DFT results

formula; space group; system; functional; average Be–As bond length (4 bonds of the defect Be, 64-site supercell, single k-point) [angstrom]
CuAu-I ordered InGaAs2; P-4m2; Be on Ga's site, In and Ga in alternate (001) planes (the real alloy is mostly random), charge -1, D2d symmetry; RPBE at r2SCAN's lattice; 2.296